- ilmenite-type ZnMnO3: DFT (PBEsol) volume 9.7 Å³/atom